Calculated properties

According to SevenNet-l3i5 (machine-learned potential), NaNb4O5F in P4/mmm (remark: without LO-TO splitting) has an ω_max(Γ) of 605 cm^-1.